DFT results

CsLiZnSe2 (I-4m2) by HLE17 -> hole mass (harmonic mean over directions) 0.883 m_e
Mg2Ge2As3P (C2) by DFT (LDA) -> hole mass (harmonic mean over directions) 0.176 m_e, energy of mixing from MgGeP2 and MgGeAs2 in the I-42d structure 2.446 meV/atom
K3H3Br2ClI3 (P1) by DFT-PBEsol -> hole mass (harmonic mean over directions) 0.721 m_e, shear modulus (Hill average) 2.60 GPa, Young's modulus (Hill average) 6.88 GPa, highest zone-centre vibration of the computed cell 1863 cm⁻¹, energy of mixing from KHClI and KHBrI in the Pm structure 0.073 meV/atom, Poisson's ratio (Hill average) 0.322
Sc2Se3 (R-3c) by DFT-PBEsol -> hole mass (harmonic mean over directions) 0.269 m_e, shear modulus (Hill average) 29.47 GPa, Young's modulus (Hill average) 77.69 GPa, elastic constant C11 102.4 GPa, elastic constant C12 52.03 GPa
MgGaInSe2Te2 (C2) by DFT-r2SCAN (remark: doubtful) -> hole mass (harmonic mean over directions) 0.311 m_e
Cu3TaSe3Te (R3m) by vdW-DF-C09 -> hole mass (harmonic mean over directions) 0.517 m_e
GaAl2PAs2 (I-4m2) by vdW-DF3-opt1 -> hole mass (harmonic mean over directions) 0.235 m_e
MgCd2ZnSe4 (Pm) by TASK -> hole mass (harmonic mean over directions) 0.497 m_e
HfTeS4 (C2/m) by DFT (LDA) -> hole mass (harmonic mean over directions) 0.200 m_e
LiAuH2 (R-3m) by DFT-PBEsol (remark: doubtful: the gap is so narrow that the bands may be inverted) -> hole mass (harmonic mean over directions) 0.082 m_e
KRb3BrCl3F4 (Amm2) by DFT-r2SCAN (remark: doubtful) -> hole mass (harmonic mean over directions) 3.020 m_e
CsNbO3 (P4mm) by DFT-r2SCAN (remark: doubtful) -> hole mass (harmonic mean over directions) 1.608 m_e
SnPAsO6 (P312) by DFT-r2SCAN -> hole mass (harmonic mean over directions) 0.548 m_e
RbB2NbO6 (R-3) by DFT-r2SCAN (remark: doubtful) -> hole mass (harmonic mean over directions) 1.995 m_e
ordered Cs0.5Rb0.5S (Pmc2_1) by DFT-PBEsol -> hole mass (harmonic mean over directions) 0.932 m_e
NaAlS2 (C2/c) by DFT-PBEsol (remark: doubtful) -> hole mass (harmonic mean over directions) 0.706 m_e
HgBe7S5Se3 (P3m1) by DFT-PBEsol -> hole mass (harmonic mean over directions) 0.698 m_e, shear modulus (Hill average) 49.71 GPa, Young's modulus (Hill average) 124.3 GPa, elastic constant C11 147.8 GPa, elastic constant C12 49.77 GPa
SrCaAgAs (F-43m) by mTASK -> hole mass (harmonic mean over directions) 0.116 m_e
LiTa2NbO8 (Cm) by DFT-r2SCAN (remark: doubtful) -> hole mass (harmonic mean over directions) 3.897 m_e
ZnCdAt4 (I-4), 1 + 1 superlattice by DFT-r2SCAN -> hole mass (harmonic mean over directions) 0.541 m_e, highest zone-centre vibration of the computed cell 156.3 cm⁻¹
Ca2P2O7 (C2/m) by DFT (LDA) -> hole mass (harmonic mean over directions) 2.433 m_e
cubic perovskite CsHgF3, (111) biaxial strain, ε = -3.6% by GLLB-SC (remark: doubtful) -> hole mass (harmonic mean over directions) 0.867 m_e
Li2MgZnBi2 (P-4m2) by DFT-r2SCAN (remark: doubtful: the gap is so narrow that the bands may be inverted) -> hole mass (harmonic mean over directions) 0.046 m_e
Pd3ZnO6 (Cmmm) by r2SCAN+rVV10 (remark: doubtful: the gap is so narrow that the bands may be inverted) -> hole mass (harmonic mean over directions) 1.237 m_e
Hf2N2AtBr (C2/c) by vdW-DF2 -> hole mass (harmonic mean over directions) 0.488 m_e, energy of mixing from HfNAt and HfNBr in the Pmmn structure -7.817 meV/atom
CaZn2Al2Se6 (P1) by MS1 -> hole mass (harmonic mean over directions) 1.125 m_e
CdHe2TiF6 (Fm-3m) by HLE16 (remark: doubtful) -> hole mass (harmonic mean over directions) 5.845 m_e
KSrAs (F-43m) by DFT-PBEsol -> hole mass (harmonic mean over directions) 1.212 m_e, shear modulus (Hill average) 13.60 GPa, Young's modulus (Hill average) 34.92 GPa, elastic constant C11 52.02 GPa, elastic constant C12 14.46 GPa
K2LaBiSe4 (P2/m) by vdW-DF3-opt1 (remark: doubtful) -> hole mass (harmonic mean over directions) 0.902 m_e
Na2Li2ZrO4 (C2/m) by r2SCAN+D3(BJ)-ATM (remark: doubtful) -> hole mass (harmonic mean over directions) 1.484 m_e
BaSrSi4 (F-43m) by MS-PBEl -> hole mass (harmonic mean over directions) 0.278 m_e
Cu2SnBr6 (R-3) by r2SCAN+D3(BJ) (remark: doubtful) -> hole mass (harmonic mean over directions) 2.884 m_e